At the HSE level, a complex of substitutional arsenic on the silicon site and the hydrogen interstitial in α-quartz SiO₂ (charge -1, spin 1/2, about C1 symmetry, nucleus: Si with 4 O at 1.60 to 1.63 Å, 3.04 Å from the atom with the most spin) (remark: this charge is never the stable one; the isotropic part lacks core polarization) shows a Fermi-contact hyperfine coupling a for silicon-29 of -11.4 MHz and an anisotropic part b of the silicon-29 hyperfine interaction (where A∥ = a + 2b) of -1.04 MHz. At the r²SCAN on HSE06 geometries level, substitutional iron on the silicon site in sinoite (Si₂N₂O) (charge 0, spin 2, about C1 symmetry, nucleus: Si with 1 O at 1.62 Å and 3 N at 1.70 to 1.73 Å, 3.11 Å from the atom with the most spin) (remark: the isotropic part lacks core polarization) shows a Fermi-contact hyperfine coupling a for silicon-29 of -5.17 MHz and an anisotropic part b of the silicon-29 hyperfine interaction (where A∥ = a + 2b) of -0.72 MHz. According to r²SCAN on HSE06 geometries, a complex of germanium on a lattice site and the iron interstitial in diamond cubic Si (charge +1, spin 3/2, about Cs symmetry, nucleus: Si with 4 Si at 2.33 to 2.39 Å and 1 Fe at 2.47 Å, 2.47 Å from the atom with the most spin) (remark: the isotropic part lacks core polarization) has a Fermi-contact hyperfine coupling a for silicon-29 of 1.91 MHz and an anisotropic part b of the silicon-29 hyperfine interaction (where A∥ = a + 2b) of 1.23 MHz. According to r²SCAN on HSE06 geometries, As on Si's site next to a vacancy of C in 4H-SiC (space group P63mc) (4H polytype, charge +2, spin 1/2, on the hexagonal site of C and the hexagonal site of Si, about C3v symmetry, nucleus: Si with 4 C at 1.87 to 1.93 Å, 5.33 Å from the atom with the most spin, mean of 6 alike) (remark: the isotropic part lacks core polarization) has a Fermi-contact hyperfine coupling a for silicon-29 of -3.91 MHz and an anisotropic part b of the silicon-29 hyperfine interaction (where A∥ = a + 2b) of -0.26 MHz. At the PBEsol on HSE06 geometries level, Y on Si's site in beta-Si3N4 (space group P63/m) (charge -2, spin 1/2, about Cs symmetry, nucleus: Si with 4 N at 1.62 to 1.76 Å, 3.07 Å from the atom with the most spin, mean of 2 alike) (remark: this charge is never the stable one; the isotropic part lacks core polarization) shows a Fermi-contact hyperfine coupling a for silicon-29 of -60.3 MHz and an anisotropic part b of the silicon-29 hyperfine interaction (where A∥ = a + 2b) of -2.36 MHz. At the HSE level, a vacancy of Zr in ZrSiO4 (space group I41/amd) (charge +1, spin 1/2, about C1 symmetry, nucleus: Si with 4 O at 1.60 to 1.70 Å, 1.7 Å from the atom with the most spin) (remark: the state is in doubt; the isotropic part lacks core polarization) shows a Fermi-contact hyperfine coupling a for silicon-29 of 32.8 MHz and an anisotropic part b of the silicon-29 hyperfine interaction (where A∥ = a + 2b) of -1.04 MHz. At the HSE level, interstitial H in zinc-blende SiGe (space group F-43m) (an ordered alloy, charge 0, spin 1/2, about C3v symmetry, nucleus: Si with 4 Ge at 2.40 to 2.41 Å, 6.11 Å from the atom with the most spin, mean of 3 alike) (remark: this charge is never the stable one; probably depends on the cell's size; sensitive to the k-mesh; the isotropic part lacks core polarization) shows a Fermi-contact hyperfine coupling a for silicon-29 of -3.01 MHz and an anisotropic part b of the silicon-29 hyperfine interaction (where A∥ = a + 2b) of -1.54 MHz.